First-principles data

yttrium orthoniobate in P2/c, neutral Y_i center, 24-atom cell, from the pure elements
functional: DFT-PBEsol
defect formation energy: 2.66 eV

zinc-blende ZnO, neutral V_Zn center, 32-atom cell, O-rich
functional: MACE-MPA-0+D3(BJ) (machine-learned potential)
defect formation energy: 1.61 eV

silver hydrogen difluoride in R-3m, neutral F_i center, 52-atom cell, from the pure elements
functional: DFT (r2SCAN)
remark: doubtful: it includes the strain energy of another functional's geometry
defect formation energy: -1.22 eV

MgCdZnO3 in P3m1, neutral Cd vacancy (site 1 of 2), 36-atom cell, from the pure elements
functional: DFT-PBEsol
defect formation energy: 5.06 eV

MgZn7O8 in Amm2, neutral Zn vacancy (site 2 of 4), 32-atom cell, from the pure elements
functional: MACE-MPA-0 (machine-learned potential)
defect formation energy: 4.56 eV

manganese cobalt boride (Mn2Co21B6) in Fm-3m, neutral Mn_Co center (12-fold site), 29-atom cell, from the pure elements
functional: DFT-PBE
defect formation energy: -0.04 eV

As3PSn4 in Pm-3m, neutral V_As center, 32-atom cell, from the pure elements
functional: DFT-PBE
defect formation energy: 0.90 eV

galena (lead monosulfide), neutral V_S center, 32-atom cell, S-rich
functional: DFT-PBEsol
defect formation energy: 2.07 eV

tin silicide (SnSi9) in Cm, neutral V_Si center (site 7 of 9), 30-atom cell, Si-rich
functional: DFT (LDA)
remark: doubtful: it includes the strain energy of another functional's geometry
defect formation energy: 3.61 eV

C15 V2Zr in Fd-3m, neutral Vac_V center, 24-atom cell, V-rich
functional: DFT-PBEsol
defect formation energy: 2.08 eV

tantalum molybdenum telluride (TaMoTe4) in P-6m2, neutral Ta_Mo center, 24-atom cell, from the pure elements
functional: DFT (LDA)
remark: doubtful: it includes the strain energy of another functional's geometry
defect formation energy: -0.29 eV

t-hafnium(IV) oxide, neutral Hf_i center, under +2.25% of biaxial strain in the (001) plane, 24-atom cell, Hf-rich
functional: DFT-PBE
remark: doubtful: it includes the strain energy of another functional's geometry
defect formation energy: 5.26 eV

pyrochlore La2Ti2O7 in Fd-3m, neutral Ti vacancy, 44-atom cell, from the pure elements
functional: DFT-PBEsol
defect formation energy: 15.90 eV

nickel thallium sulfide (Ni2TlS2) in I4/mmm, neutral Tl_Ni center, 25-atom cell, from the pure elements
functional: DFT (LDA)
remark: doubtful: it includes the strain energy of another functional's geometry
defect formation energy: 1.76 eV

AgCCd2Cl in Pm, neutral V_Cl center, 30-atom cell, from the pure elements
functional: DFT (r2SCAN)
remark: doubtful: it includes the strain energy of another functional's geometry
defect formation energy: 2.58 eV

Ge7Sn in Pmn2_1, neutral V_Ge center (site 6 of 7), 32-atom cell, Ge-rich
functional: DFT-PBEsol
defect formation energy: 2.00 eV

intermetallic Ti2MoAl in Fm-3m, neutral V_Al center, 32-atom cell, from the pure elements
functional: PET-OMAD-S (machine-learned potential)
defect formation energy: 2.84 eV

zinc-blende indium monoarsenide in F-43m, neutral V_As center, 32-atom cell, In-rich
functional: DFT-PBE
defect formation energy: 2.07 eV

intermetallic NaAg2 in Fd-3m, neutral H_i center, 24-atom cell, Na-rich
functional: DFT (LDA)
remark: doubtful: it includes the strain energy of another functional's geometry
defect formation energy: 0.18 eV

Al2O6SiZn in P-3m1, neutral Al_Zn center, 40-atom cell, from the pure elements
functional: PET-OMat-S (machine-learned potential)
remark: doubtful: it includes the strain energy of another functional's geometry
defect formation energy: -4.46 eV

CHfNZr in R3m, neutral V_N center, 28-atom cell, from the pure elements
functional: DFT-PBEsol
defect formation energy: 3.28 eV

AsIn6P4Sb in Pm, neutral Sb_In center (site 1 of 6), 24-atom cell, from the pure elements
functional: MACE-MPA-0 (machine-learned potential)
defect formation energy: 1.32 eV

CrF3 in R-3c, neutral H interstitial, 32-atom cell, Cr-rich
functional: SCAN
remark: doubtful: it includes the strain energy of another functional's geometry
defect formation energy: 1.82 eV

S3SeSn2 in P3m1, neutral V_Se center, under +1% of biaxial strain in the (0001) plane, 24-atom cell, from the pure elements
functional: PBE+D3(BJ)
defect formation energy: 1.47 eV

Ga2In2Se3Te in P3m1, neutral V_Se center (site 2 of 3), 32-atom cell, from the pure elements
functional: PBE+D3(BJ)
remark: doubtful
defect formation energy: 2.70 eV

Sb4Se3Te3 in P-1, neutral Se_Te center (6-fold site), 30-atom cell, from the pure elements
functional: TPSS
remark: doubtful: it includes the strain energy of another functional's geometry
defect formation energy: -0.43 eV

half-Heusler BiCoZr, neutral Bi_Co center, 24-atom cell, from the pure elements
functional: DFT (r2SCAN)
defect formation energy: 7.27 eV

yttrium indium gallium oxide (YIn2GaO6) in R3, neutral Ga_i center, 40-atom cell, from the pure elements
functional: DFT (LDA)
remark: doubtful: it includes the strain energy of another functional's geometry
defect formation energy: 2.58 eV

C2HfN3Zr4 in Cm, neutral Zr_i center, 30-atom cell, from the pure elements
functional: DFT-PBE
defect formation energy: 10.59 eV

Ga2AlPAs2 in Imm2, neutral Al-on-Ga antisite, 30-atom cell, from the pure elements
functional: AM05
remark: doubtful: it includes the strain energy of another functional's geometry
defect formation energy: -0.17 eV

GeSi5Sn2 in R3m, neutral Sn_Ge center, 32-atom cell, from the pure elements
functional: DFT-PBEsol
defect formation energy: 0.23 eV

potassium palladium carbide (K2PdC2) in P-3m1, neutral K_i center, 30-atom cell, from the pure elements
functional: PET-OMat-S (machine-learned potential)
defect formation energy: 0.48 eV